First-principles data

Within PBE, the (110) surface of rock-salt TiC (space group Fm-3m) (9.2 Å film) is found to have a work function φ of 3.76 eV. When the (110) surface of TiC (Fm-3m) is measured, the work function is 3.7 eV ((110) face).
Within PET-OMAD-S (machine-learned potential), ordered Be5Hf0.5Zr0.5 (space group P6/mmm) is found to have a Hill shear modulus of 101.2 GPa, an isotropic Young's modulus in the Voigt–Reuss–Hill (VRH) scheme of 234.0 GPa, an elastic constant C11 of 218.7 GPa, an elastic constant C12 of 85.94 GPa, an elastic constant C13 of 38.36 GPa and an elastic constant C33 of 256.6 GPa.
Within PET-OMAD-S+D3(BJ) (machine-learned potential), an ordered Cd0.2Zn0.8S(11-20) slab (space group R3m) (5.8 Å film) is found to have an E_surf of 0.73 J/m2.
an AlCoNi(11-20) slab (space group P3m1) (6.5 Å film) was studied in PBEsol, where its work function φ equals 4.41 eV.
Within PBE, a MoN2Ti(11-20) slab (space group P6_3/mmc) (7.2 Å film) is found to have a work function φ of 3.68 eV.
Within RPBE, a beta-gallia(100) slab (12.1 Å film) is found to have an IP of 6.92 eV.
Within PBE, an AgCu2Ni(10-10) slab (space group P-3m1) (4.6 Å film) is found to have a mean nearest-neighbour (NN) spacing of 2.471 Å, a vertical distance between the film's topmost and bottommost nuclei of 2.765 Å and a shortest interatomic distance of 2.364 Å.
A Bi-on-Sb substitution in Ag4Sb2Sr (space group R-3m) (1 in 8) was studied in r2SCAN, where its a equals 4.761 Å, its lattice parameter c equals 25.37 Å, its mean dopant–neighbour distance over the 10 closest atoms equals 3.144 Å and its relative variation of the volume per atom equals 0.586 %.
zinc orthosilicate (space group Pbam) was studied in SevenNet-0 (machine-learned potential) (remark: without LO-TO splitting), where its maximum zone-center phonon frequency (no LO-TO splitting) equals 770 1/cm.
a hexagonal molybdenum monophosphide(11-20) slab (9.6 Å film) was studied in PBEsol, where its work function φ equals 4.59 eV.
FeMnNi2 (space group P4mm) was studied in PET-OMat-S (machine-learned potential) (remark: without LO-TO splitting), where its maximum zone-center phonon frequency (no LO-TO splitting) equals 273 1/cm.
Bi2O6PbSn (space group R3) was studied in LDA (remark: doubtful), where its lattice parameter c equals 14.66 Å.